DFT results

When orthorhombic ThGa (space group Pnma) (uniaxial [001] strain of -1.5%) is calculated with r2SCAN, the distance from Th to its farthest first-shell neighbor is 3.290 Å and the mean transverse normal strain is 0.464 %.
When orthorhombic ThPd (space group Pnma) ((001) plane strained biaxially by +1.5%) is calculated with r2SCAN, the distance from Th to its farthest first-shell neighbor is 3.167 Å and the (001) out-of-plane strain is -2.290 %.